| crystal | system | functional | remark | binding energy (positive if bound) relative to interstitial H 4.7 Å into the amorphous InGaZnO4, Fermi level at mid-gap of amorphous InGaZnO4 [eV] |
|---|---|---|---|---|
| a Ga vacancy with added H near the interface of amorphous Al2O3 on amorphous InGaZnO4 | 2.2 Å into the amorphous InGaZnO4 from interface 1 | HSE06 hybrid DFT | one site in one model; includes a wider rearrangement of the stack; the passivant doesn't stay bonded at the defect; its depth differs with its charge; not checked against measurements | 0.15 |